{"formula": "HfAg2Cl6", "sg": "P-31m", "case": "free-standing 2D crystal, 1L", "xc": "HISS+SOC", "computed band gap E_g [eV]": 4.86}
{"formula": "MnAl", "case": "(100) film, about 8 Å thick (on the ordered crystal's own axes), with In for the outermost Al", "xc": "hybrid DFT (HSE06)", "average DOS within approximately ±0.2 eV of the Fermi level [states/eV per atom]": 0.406, "spin polarization near the Fermi level [%]": -24.39, "maximum local spin moment [μ_B]": 3.868}